r2SCAN meta-GGA run on Li2SiO3(110) slab (Cmc2_1), d_slab = 13.7 Å finished: ionisation energy = 7.11 eV
r2SCAN meta-GGA run on Si2CGe(100) slab (Pmn2_1), d_slab = 10.0 Å finished: ionisation energy = 5.03 eV
PBEsol+D3(BJ) run on BiSeCl (Pnma), (010) surface, 4.2 Å film finished: ionisation energy = 5.49 eV
DFT (PBEsol) run on LaCuOSe(100) slab (P4/nmm), d_slab = 6.0 Å finished: ionisation energy = 3.35 eV
DFT (PBE) run on BN(110) slab (F-43m), d_slab = 10.3 Å finished: ionisation energy = 6.63 eV
DFT (PBE) run on aluminum arsenide (AlAs), (110) slab, d_slab = 8.1 Å finished: ionisation energy = 5.36 eV [experiment: AlAs (F-43m): ionisation energy = 6 eV]
vdW-DF-cx run on alpha-SnS (Pnma), sheet, 2 layers finished: ionisation energy = 4.42 eV [experiment: SnS (Pnma): ionisation energy = 4.71 eV (single crystal, 300 K, XPS)]
DFT (PBE) run on HgSO4, Al substituting for Hg in a sheet, 1 in 4 (remark: doubtful) finished: ionisation energy = 6.60 eV
DFT (PBEsol) run on In2SeS, Te substituting for Se in a sheet, 1 in 9 (remark: doubtful) finished: ionisation energy = 5.91 eV
HSE06@PBE run on indium gallium selenide (InGaSe2) (C2/m), ultrathin sheet, 3-layer slab finished: ionisation energy = 5.66 eV
DFT (PBE) run on Si3Ge2Sn(11-20) slab (P3m1), film thickness: 6.1 Å, termination: H finished: ionisation energy = 4.77 eV
LAK run on rubidium yttrium sulfide (RbYS2) (R-3m), (11-20) slab, d_slab = 4.1 Å finished: ionisation energy = 5.51 eV
PBE+D3(BJ) run on lonsdaleite (C), (0001) slab, film thickness: 8.3 Å, termination: H finished: ionisation energy = 3.39 eV
DFT (PBE) run on indium nitride (InN), slab cut parallel to the (110) plane, ~11 Å thick, outermost In replaced by Ga finished: ionisation energy = 5.50 eV
r2SCAN meta-GGA run on Li2VO2F(110) slab (C2/m), d_slab = 7.9 Å finished: ionisation energy = 3.20 eV
PBEsol+D3(BJ) run on rock-salt CaO (Fm-3m), (001) surface, 19.4 Å film finished: ionisation energy = 4.14 eV
DFT-LDA run on ZrTiPt2Se4Te4, ultrathin sheet (remark: doubtful) finished: ionisation energy = 5.02 eV
WC run on InGaAlP3 (P3m1), (11-20) surface, 4.0 Å film finished: ionisation energy = 5.64 eV
HSE03 run on tetragonal scheelite BiVO4(001) slab, d_slab = 11.6 Å finished: ionisation energy = 7.89 eV
HSE06 hybrid DFT run on SnGeSb4Se8, ultrathin sheet finished: ionisation energy = 5.36 eV
HSE03 run on thallium selenide (TlSe) (I4/mcm), (101) slab, d_slab = 10.3 Å (remark: doubtful: the cells may differ in a second way, such as a distortion that only some of them made, so their differences needn't come from the stated change) finished: ionisation energy = 5.22 eV
DFT (PBEsol) run on TiGeO4(010) slab (Cmmm), d_slab = 9.6 Å finished: ionisation energy = 7.47 eV
vdW-DF-C09 run on CrOCl, neutral Cl vacancy in a sheet, 24-atom cell (remark: doubtful) finished: ionisation energy = 5.42 eV
DFT (PBEsol) run on In6TeSe3S2, ultrathin sheet finished: ionisation energy = 5.96 eV
DFT-LDA run on Ga3P2As(100) slab (I-4m2), d_slab = 7.8 Å finished: ionisation energy = 5.33 eV
HSEsol run on indium telluride (InTe), ultrathin sheet finished: ionisation energy = 5.95 eV
revTPSS run on intermetallic CaMg2Bi2, slab cut parallel to the (11-20) plane, ~10 Å thick, outermost Bi replaced by N finished: ionisation energy = 2.55 eV
HSE06 hybrid DFT run on AlCl3 (C2/m), sheet, 3 layers finished: ionisation energy = 8.78 eV
DFT-LDA run on SnGeS2Se2 (Pm), ultrathin sheet, 2-layer slab (remark: doubtful) finished: ionisation energy = 6.22 eV
r2SCAN+rVV10 run on CdI2-type SnSe2, ultrathin sheet, 4-layer slab finished: ionisation energy = 6.19 eV
r2SCAN meta-GGA run on NaHFCl(11-20) slab (R3m), d_slab = 6.1 Å finished: ionisation energy = 7.08 eV
TPSS run on Pb5S3Se2(010) slab (Immm), d_slab = 6.1 Å finished: ionisation energy = 4.41 eV